First-principles data

* K2ZrGeS5 (space group Cmc21): r²SCAN+rVV10 electron mass parallel to the a-axis 0.19 m_0, effective mass of electrons along the crystallographic c axis 0.83 m_0, electron mass parallel to the b-axis 3.3 m_0
* calcium tin chloride (CaSnCl6) (space group C2/m): r²SCAN+rVV10 effective mass of electrons along the crystallographic c axis 0.56 m_0, me* (⊥ bc) 0.69 m_0, electron mass parallel to the b-axis 1.2 m_0
* RbNa3Be4Cl12 (space group R32): r²SCAN+rVV10 shifted to the HSE06 gap ordinary-ray index of refraction at a wavelength of 589 nm 1.60, refractive index n in the crystallographic c direction at λ = 589 nm 1.54
* Sr(SeH)I (space group P63mc): r²SCAN+rVV10 n(H 1s) per atom summed over filled states 0.8, centre of gravity of the occupied H 1s states with respect to the top of the valence band -5.95 eV, n(Se 4p) per atom summed over filled states 5.0, centre of gravity of the occupied Se 4p states with respect to the top of the valence band -1.37 eV, n(I 5p) per atom summed over filled states 5.7, centre of gravity of the occupied I 5p states with respect to the top of the valence band -1.21 eV